DFT results

InGa3BNP4 (Cm, monoclinic) was studied in HSE, where its mixing enthalpy with respect to Cm Ga4BNP4 and Cm In4BNP4 equals 16.24 meV atom⁻¹.
In2Ga2BNP4 (Cm) was studied in LDA (remark: doubtful: it includes the strain energy of another functional's geometry), where its mixing enthalpy with respect to Cm Ga4BNP4 and Cm In4BNP4 equals 34.07 meV atom⁻¹.
In3GaBNP4 (Cm, monoclinic) was studied in r²SCAN, where its mixing enthalpy with respect to Cm Ga4BNP4 and Cm In4BNP4 equals 9.130 meV atom⁻¹.